First-principles data

H-Ge(111) surface with each top Ge atom singly terminated, etch step (*Ge)Si(OH)3 + H2O(g) → *GeH + Si(OH)4(g) (H2O breaking the last Si-Ge back bond), simulation box with 1.25 nm² in-plane area | r2SCAN+rVV10 (remark: this method missed its lab check on barriers) | activation barrier (from the adsorbed state) 1.15 eV | transition-state energy (relative to the separated reactants) 0.63 eV | reverse barrier (from the adsorbed products) 1.55 eV
α-cristobalite SiO2(101) with 4.9 single silanols per nm², reaction O-SiHCl2* + H2 → O-SiH2Cl* + HCl (co-reactant's ligand exchange; following O-H* + SiHCl3 → O-SiHCl2* + HCl; the grafted Si is bonded to one O of the surface), 1.63 nm² cell | rev-vdW-DF2//r2SCAN+rVV10 (remark: r2SCAN+rVV10 missed its lab check on barriers) | activation barrier (from the adsorbed state) 2.00 eV | transition-state energy (relative to the separated reactants) 1.95 eV | reverse barrier (from the adsorbed products) 1.10 eV
H/Si(100)-(2×1) with one H at each end of every dimer, reaction Si-H* + Ge2H6 → Si-GeH3* + GeH4 (ligand exchange on a hydrogen-ended surface; GeH3 = germyl), simulation box cross-sectional area: 1.18 nm2 | rev-vdW-DF2//r2SCAN+rVV10 (remark: not checked against measurements) | activation barrier (from the adsorbed state) 2.20 eV | transition-state energy (relative to the separated reactants) 1.83 eV | reverse barrier (from the adsorbed products) 1.00 eV | overall barrier (largest rise from any state to a later one, desorption included) 2.20 eV